Simulation summary

Formula; Symmetry; Theory; Result
CsCdIn2; Cmcm; r²SCAN+rVV10; "flat-surface absorptance averaged over the solar spectrum 46 %; localised surface plasmon Q factor (−ε1/ε2) for 633 nm light 0.00; optical reflectance for 633 nm light 52 %; light transmittance τv of a layer of thickness 10 nm under daylight illumination 48 %; 633 nm reflectivity contrast between light polarizations 54 points"
Zr2NCl2; P-3m1; r²SCAN+rVV10; heat of formation -2.0 eV/atom
Re2Al; I4/mmm; r²SCAN+rVV10; theoretical band gap 0.0 eV
Ge7Si; P-43m; r²SCAN+rVV10; V/N 22 Å³/atom